crystal & case & functional & remark & result \\
\hline
H/Si(110) (1 ML, on-top sites) & ordered monolayer of the alkyne C8H6 (Si-H* + R-C≡CH → Si-CH=CHR*, R = phenyl), 2-molecule cell, 4.79 molecules/nm² & BEEF-vdW on rev-vdW-DF2 geometries & not checked against measurements & average reaction energy per adsorbate (uncoated surface and gas as reference, negative = favourable) -2.05 eV \\
clean rutile TiO2 (110) surface & ordered monolayer of the carboxylic acid C11H5F17O2 (R-COOH → RCOO* + H*, R = 1H,1H,2H,2H-perfluorodecyl, H* on a surface anion), 2-molecule cell, 3.49 molecules/nm² & rev-vdW-DF2 & not checked against measurements; sensitive to the slab's thickness; protons moved, so the layer isn't quite the equation's product & average reaction energy per adsorbate (uncoated surface and gas as reference, negative = favourable) -2.20 eV; reaction energy per unit area relative to the uncoated surface and gas-phase molecules (negative = favorable) -7.7 eV/nm² \\
(111) face of bare iridium & ordered monolayer of the thiol C7H8S (R-SH → RS* + ½ H2, R = benzyl), 2-molecule cell, 4.49 molecules/nm² & optB88-vdW on rev-vdW-DF2 geometries & not checked against measurements; a thicker slab probably binds a little more strongly & average reaction energy per adsorbate (uncoated surface and gas as reference, negative = favourable) -2.09 eV \\
bare tetragonal SrTiO3(001), TiO2-ended & ordered monolayer of the sulfonic acid C6H6O3S (R-SO3H → RSO3* + H*, R = phenyl, H* on a surface anion), 1-molecule cell, 3.3 molecules/nm² & r2SCAN+rVV10 on rev-vdW-DF2 geometries & not checked against measurements & average reaction energy per adsorbate (uncoated surface and gas as reference, negative = favourable) -3.22 eV \\
clean rutile GeO2 (110) surface & ordered monolayer of the sulfonic acid C8H18O3S (R-SO3H → RSO3* + H*, R = octyl, H* on a surface anion), 3-molecule cell, 4.2 molecules/nm² & optB88-vdW on rev-vdW-DF2 geometries & not checked against measurements; sensitive to the slab's thickness; not every molecule is bonded to the surface & average reaction energy per adsorbate (uncoated surface and gas as reference, negative = favourable) -2.77 eV \\
unmodified RuAl (110) surface & ordered monolayer of the carboxylic acid C11H5F17O2 (R-COOH → RCOO* + ½ H2, R = 1H,1H,2H,2H-perfluorodecyl), 2-molecule cell, 3.19 molecules/nm² & rev-vdW-DF2 & not checked against measurements; r2SCAN+rVV10's magnetism here may be an artefact & average reaction energy per adsorbate (uncoated surface and gas as reference, negative = favourable) -1.94 eV; reaction energy per unit area relative to the uncoated surface and gas-phase molecules (negative = favorable) -6.2 eV/nm²; Φ_bare 4.97 eV \\
bare wurtzite ZnO(10-10) & ordered monolayer of the sulfonic acid C8H18O3S (R-SO3H → RSO3* + H*, R = octyl, H* on a surface anion), 1-molecule cell, 2.98 molecules/nm² & optB88-vdW on rev-vdW-DF2 geometries & not checked against measurements & average reaction energy per adsorbate (uncoated surface and gas as reference, negative = favourable) -3.76 eV \\
hydroxylated rutile SnO2(110), with 4.7 terminal OH and 4.7 bridging OH per nm² & ordered monolayer of the silanetriol C6H8O3Si (O-H* + R-Si(OH)3 → O-Si(OH)2R* + H2O, R = phenyl), 3.11 molecules per nm², 2 per cell & rev-vdW-DF2 & not checked against measurements; sensitive to the slab's thickness; the silanes aren't cross-linked; includes a rearrangement of the surface & average reaction energy per adsorbate (uncoated surface and gas as reference, negative = favourable) -0.72 eV; reaction energy per unit area relative to the uncoated surface and gas-phase molecules (negative = favorable) -2.2 eV/nm² \\
(111) face of bare aluminum & ordered monolayer of the phosphonic acid C11H25O4P (R-PO(OH)2 → RPO3H* + ½ H2, R = 11-hydroxyundecyl), 2-molecule cell, 4.15 molecules/nm² & optB88-vdW on rev-vdW-DF2 geometries & not checked against measurements; a thicker slab binds a little more weakly & average reaction energy per adsorbate (uncoated surface and gas as reference, negative = favourable) -4.00 eV \\
ZrO2(001) (monoclinic, clean surface) & ordered monolayer of the amine C4H11N (R-NH2 → RNH2*, R = butyl), 1-molecule cell, 3.73 molecules/nm² & r2SCAN+rVV10 on rev-vdW-DF2 geometries & not checked against measurements; the surface may rebuild to a lower form & average reaction energy per adsorbate (uncoated surface and gas as reference, negative = favourable) -1.83 eV \\
(111) face of bare silver & ordered monolayer of the phosphonic acid C11H25O3P (R-PO(OH)2 → RPO3H* + ½ H2, R = undecyl), 1-molecule cell, 3.47 molecules/nm² & optB88-vdW on rev-vdW-DF2 geometries & not checked against measurements & average reaction energy per adsorbate (uncoated surface and gas as reference, negative = favourable) -2.39 eV \\
bare Ni(111) & ordered monolayer of the thiol C11H25NS (R-SH → RS* + ½ H2, R = 11-aminoundecyl), 4.81 molecules per nm², 1 per cell & r2SCAN+rVV10 on rev-vdW-DF2 geometries & not checked against measurements & average reaction energy per adsorbate (uncoated surface and gas as reference, negative = favourable) -2.77 eV; Φ_bare 5.02 eV \\
(111) face of bare platinum & ordered monolayer of the amine C12H27N (R-NH2 → RNH2*, R = dodecyl), 1-molecule cell, 5 molecules/nm² & BEEF-vdW on rev-vdW-DF2 geometries & not checked against measurements & average reaction energy per adsorbate (uncoated surface and gas as reference, negative = favourable) -1.09 eV; Φ_bare 5.92 eV \\
bare hexagonal La2O3(0001) & ordered monolayer of the sulfonic acid C10H5F17O3S (R-SO3H → RSO3* + H*, R = 1H,1H,2H,2H-perfluorodecyl, H* on a surface anion), 3.74 molecules per nm², 2 per cell & BEEF-vdW on rev-vdW-DF2 geometries & not checked against measurements; includes a rearrangement of the surface & average reaction energy per adsorbate (uncoated surface and gas as reference, negative = favourable) -3.13 eV \\
bare NiAl(110) & ordered monolayer of the phosphonic acid C8H19O3P (R-PO(OH)2 → RPO3H* + ½ H2, R = octyl), 4.33 molecules per nm², 1 per cell & rev-vdW-DF2 & not checked against measurements & average reaction energy per adsorbate (uncoated surface and gas as reference, negative = favourable) -2.94 eV; reaction energy per unit area relative to the uncoated surface and gas-phase molecules (negative = favorable) -12.7 eV/nm²; Φ_bare 4.95 eV \\
bare Nb(110) & ordered monolayer of the phosphonic acid C12H27O3P (R-PO(OH)2 → RPO3H* + ½ H2, R = dodecyl), 5.21 molecules per nm², 2 per cell & BEEF-vdW on rev-vdW-DF2 geometries & not checked against measurements & average reaction energy per adsorbate (uncoated surface and gas as reference, negative = favourable) -3.17 eV; Φ_bare 4.68 eV \\
unmodified GaN (10-10) surface & ordered monolayer of the carboxylic acid C13H26O2 (R-COOH → RCOO* + H*, R = dodecyl, H* on a surface anion), 2-molecule cell, 4.06 molecules/nm² & rev-vdW-DF2 & not checked against measurements & average reaction energy per adsorbate (uncoated surface and gas as reference, negative = favourable) -3.95 eV; reaction energy per unit area relative to the uncoated surface and gas-phase molecules (negative = favorable) -16.0 eV/nm² \\
bare Re(0001) & ordered monolayer of the phosphonic acid C8H19O3P (R-PO(OH)2 → RPO3H* + ½ H2, R = octyl), 5.08 molecules per nm², 1 per cell & BEEF-vdW on rev-vdW-DF2 geometries & not checked against measurements & average reaction energy per adsorbate (uncoated surface and gas as reference, negative = favourable) -2.05 eV; Φ_bare 5.23 eV \\
bare AlN(10-10) & ordered monolayer of the amine C8H19N (R-NH2 → RNH2*, R = octyl), 2.59 molecules per nm², 2 per cell & r2SCAN+rVV10 on rev-vdW-DF2 geometries & not checked against measurements; protons moved, so the layer isn't quite the equation's product & average reaction energy per adsorbate (uncoated surface and gas as reference, negative = favourable) -3.23 eV \\
adsorbate-free α-Al2O3(0001) & ordered monolayer of the thiol C18H38S (R-SH → RS* + H*, R = octadecyl, H* on a surface anion), 2-molecule cell, 3.41 molecules/nm² & optB88-vdW on rev-vdW-DF2 geometries & not checked against measurements & average reaction energy per adsorbate (uncoated surface and gas as reference, negative = favourable) -3.56 eV \\
(111) face of bare gold & ordered monolayer of the phosphonic acid C7H9O3P (R-PO(OH)2 → RPO3H* + ½ H2, R = benzyl), 2-molecule cell, 4.58 molecules/nm² & r2SCAN+rVV10 on rev-vdW-DF2 geometries & not checked against measurements; without the herringbone reconstruction & average reaction energy per adsorbate (uncoated surface and gas as reference, negative = favourable) -0.89 eV; Φ_bare 5.29 eV \\
(110) face of bare tungsten & ordered monolayer of the carboxylic acid C12H25NO2 (R-COOH → RCOO* + ½ H2, R = 11-aminoundecyl), 2-molecule cell, 4.04 molecules/nm² & r2SCAN+rVV10 on rev-vdW-DF2 geometries & not checked against measurements; a carboxylate has bent over, and binds through its carbon too & average reaction energy per adsorbate (uncoated surface and gas as reference, negative = favourable) -3.24 eV \\
(110) face of bare molybdenum & ordered monolayer of the thiol C6HF5S (R-SH → RS* + ½ H2, R = pentafluorophenyl), 1-molecule cell, 2.86 molecules/nm² & r2SCAN+rVV10 on rev-vdW-DF2 geometries & not checked against measurements; a packing with broken molecules is lower, so the layer may not last & average reaction energy per adsorbate (uncoated surface and gas as reference, negative = favourable) -2.86 eV \\
bare Rh(111) & ordered monolayer of the carboxylic acid C13H10O2 (R-COOH → RCOO* + ½ H2, R = biphenyl-4-yl), 3.22 molecules per nm², 1 per cell & rev-vdW-DF2 & not checked against measurements & average reaction energy per adsorbate (uncoated surface and gas as reference, negative = favourable) -1.35 eV; reaction energy per unit area relative to the uncoated surface and gas-phase molecules (negative = favorable) -4.3 eV/nm²; Φ_bare 5.46 eV \\
bare MgO(100) & ordered monolayer of the amine C6H7N (R-NH2 → RNH2*, R = phenyl), 3.25 molecules per nm², 2 per cell & r2SCAN+rVV10 on rev-vdW-DF2 geometries & not checked against measurements & average reaction energy per adsorbate (uncoated surface and gas as reference, negative = favourable) -1.05 eV \\
HfO2(001) (monoclinic, clean surface) & ordered monolayer of the thiol C11H25NS (R-SH → RS* + H*, R = 11-aminoundecyl, H* on a surface anion), 2-molecule cell, 2.53 molecules/nm² & BEEF-vdW on rev-vdW-DF2 geometries & not checked against measurements; the surface may rebuild to a lower form & average reaction energy per adsorbate (uncoated surface and gas as reference, negative = favourable) -1.86 eV \\
bare Ru(0001) & ordered monolayer of the phosphonic acid C6H6F9O3P (R-PO(OH)2 → RPO3H* + ½ H2, R = 1H,1H,2H,2H-perfluorohexyl), 2.65 molecules per nm², 1 per cell & rev-vdW-DF2 & not checked against measurements & average reaction energy per adsorbate (uncoated surface and gas as reference, negative = favourable) -2.19 eV; reaction energy per unit area relative to the uncoated surface and gas-phase molecules (negative = favorable) -5.8 eV/nm²; Φ_bare 5.35 eV \\
bare Ta(110) & ordered monolayer of the thiol C12H10S (R-SH → RS* + ½ H2, R = biphenyl-4-yl), 5.21 molecules per nm², 2 per cell & r2SCAN+rVV10 on rev-vdW-DF2 geometries & not checked against measurements & average reaction energy per adsorbate (uncoated surface and gas as reference, negative = favourable) -3.46 eV; Φ_bare 5.02 eV \\